First-principles data

- rock-salt TiN (Fm-3m), -0.75% biaxial strain in the (001) plane: MEAM (force field) ΔE vs. the undeformed cell 2.409 meV/atom, average in-plane stress (tensile positive) -5.502 GPa
- La$_{2}$PtSi$_{6}$ (#38), -2.4% biaxial strain in (001), no Poisson relaxation: PET-OMat-S (machine-learned potential) ΔE vs. the undeformed cell 15.08 meV/atom, average in-plane stress (tensile positive) -5.186 GPa
- TiSn$_{3}$Se$_{8}$ (#12), under biaxial strain of +1% in the (100) plane: r2SCAN+D3(BJ) ΔE vs. the undeformed cell 1.844 meV/atom, average in-plane stress (tensile positive) 1.177 GPa
- ordered InP$_{0.6}$As$_{0.4}$ (#8), -2.4% [010] uniaxial strain: GFN1-xTB (tight binding) ΔE vs. the undeformed cell 2.974 meV/atom, uniaxial stress (tension positive) -1.480 GPa
- CuIn$_{2}$Sn$_{2}$ (#15), under biaxial strain of -0.5% in the (100) plane: DFT-PBEsol (remark: doubtful) ΔE vs. the undeformed cell 0.444 meV/atom
- Na$_{2}$Bi$_{2}$S$_{3}$Te (#8), +0.8% [100] uniaxial strain: PET-OMat-S (machine-learned potential) ΔE vs. the undeformed cell 0.212 meV/atom, uniaxial stress (tension positive) 0.310 GPa
- WS$_{2}$, free-standing 2D crystal, under an in-plane biaxial strain of +2%: DFT-PBE (remark: doubtful) ΔE vs. the undeformed cell 10.85 meV/atom
- CsTe$_{2}$O$_{6}$ (#166), under biaxial strain of -1% in the (11-20) plane: PET-MAD-S 1.6 (machine-learned potential) (remark: doubtful) ΔE vs. the undeformed cell 2.421 meV/atom, average in-plane stress (tensile positive) -2.516 GPa
- TiWCo$_{4}$ (#216), under biaxial strain of +0.75% in the (111) plane: EAM (force field) ΔE vs. the undeformed cell 1.469 meV/atom, average in-plane stress (tensile positive) 2.399 GPa
- ZrSiS (#129), under biaxial strain of -2.4% in the (001) plane: DFT-PBE ΔE vs. the undeformed cell 17.69 meV/atom, average in-plane stress (tensile positive) -6.708 GPa
- MoCo$_{9}$ (#187), +1.6% biaxial strain in (0001), no Poisson relaxation: SevenNet-0 (machine-learned potential) ΔE vs. the undeformed cell 8.504 meV/atom, average in-plane stress (tensile positive) 7.315 GPa
- ordered InP$_{0.5}$As$_{0.5}$ (#115), under biaxial strain of +0.75% in the (001) plane: DFT-PBEsol ΔE vs. the undeformed cell 0.602 meV/atom, average in-plane stress (tensile positive) 0.595 GPa
- In$_{4}$Al$_{4}$As$_{7}$Sb (#6), under biaxial strain of +0.5% in the (001) plane: DFT-PBE ΔE vs. the undeformed cell 0.359 meV/atom, average in-plane stress (tensile positive) 0.418 GPa
- InGa3Al2As6 (P3m1), +1% biaxial strain in the (11-20) plane: DFT-PBEsol ΔE vs. the undeformed cell 1.954 meV/atom, average in-plane stress (tensile positive) 1.388 GPa
- Ge$_{2}$Sb$_{2}$Se$_{5}$ (#8), under biaxial strain of +0.8% in the (010) plane: DFT-PBEsol ΔE vs. the undeformed cell 0.864 meV/atom, average in-plane stress (tensile positive) 0.716 GPa
- β-Ge$_{3}$N$_{4}$, +1.5% biaxial strain in (0001), no Poisson relaxation: DFT-r2SCAN (remark: doubtful: it includes the strain energy of another functional's geometry) ΔE vs. the undeformed cell 1.008 meV/atom